Computed values

Cr6GaGe (Pm-3) was studied in PBEsol+DMFT, where its long-time d-shell moment in the paramagnet (maximum over sites) equals 0.191 μ_B, its largest equal-time local magnetic moment of any d shell equals 1.973 μ_B and its mass enhancement m*/m equals 1.293.
Hf4Mn2FeCo5 (C2/m) was studied in PBEsol+DMFT, where its long-time d-shell moment in the paramagnet (maximum over sites) equals 1.517 μ_B, its largest equal-time local magnetic moment of any d shell equals 2.437 μ_B and its mass enhancement m*/m equals 2.080.
Palladium replacing molybdenum (PdMo) in scheelite-type BaMoO4 (1 in 4) was studied in PBEsol+DMFT, where its long-time d-shell moment in the paramagnet (maximum over sites) equals 0.037 μ_B and its largest equal-time local magnetic moment of any d shell equals 1.298 μ_B.
Cu1 Mn1 Rb1 S1 Te1 (C222_1, No. 20) was studied in PBEsol+DMFT (remark: not the ground state), where its long-time d-shell moment in the paramagnet (maximum over sites) equals 4.735 μ_B and its largest equal-time local magnetic moment of any d shell equals 4.764 μ_B.